reaction Ru(chd)(CO)3* → Ru(cyclo[CH2CHCHCHCHCH])(CO)3* + H* on Ru(0001) precovered with 3.8 NH per nm², 1.59 nm² cell, chd: 1,3-cyclohexadiene / harmonic transition-state theory on optB88-vdW//rev-vdW-DF2 (remark: the same calculation in rev-vdW-DF2 missed its lab check on clean surfaces' barriers; may be too fast, as any rise to the separated fragments isn't counted) / lg(k_fwd/s⁻¹) at 200 °C: 7.6 / lg(k_fwd/s⁻¹) at 300 °C: 8.7 / lg(k_fwd/s⁻¹) at 400 °C: 9.5 / log₁₀ of the reaction probability per gas-surface collision at 300 °C, without blocking by the layer: 0.0
MoO2I2* → MoO2I* + I* on Mo(110) precovered with 23.2 B/nm², 1.12 nm² surface supercell / harmonic transition-state theory on optB88-vdW//rev-vdW-DF2 (remark: the same calculation in rev-vdW-DF2 missed its lab check on clean surfaces' barriers; the path may rise further; only an estimate, as no saddle converged; may be too fast, as any rise to the separated fragments isn't counted) / lg(k_fwd/s⁻¹) at 200 °C: 10.5 / lg(k_fwd/s⁻¹) at 300 °C: 10.8 / lg(k_fwd/s⁻¹) at 400 °C: 11.0 / log10 of the reactive sticking coefficient at 300 °C: 0.0